- ScTiIr4 (F-43m): PBE density of states within about 0.2 eV of the Fermi energy 0.811 states/eV per atom
- MgCd2ZnS4 (P3m1), -0.8% uniaxial strain along [11-20]: PBEsol lattice parameter a 4.008 Å, unit-cell parameter c 26.31 Å, crystallographic density Dx 4.040 g/cm^3, mean nearest-neighbour (NN) spacing 2.425 Å, shortest Cd–neighbor distance in the first coordination shell 2.492 Å, longest Cd–neighbour distance in the first coordination sphere 2.523 Å